Calculated properties

We ran HSE06 on interstitial O near the interface of amorphous Al2O3 on bixbyite In2O3(001) (5.0 Å into the amorphous Al2O3 from interface 1, bonded to 2 Al + 1 O at charge 0, bonded to 3 Al at charge -2) (remark: one site in one model; shallow levels aren't counted; its depth differs with its charge) and found that its stable charge with the Fermi level at the VBM of bixbyite In2O3 is 0.00 e and its stable charge with the Fermi level at the CBM of bixbyite In2O3 is -2 e.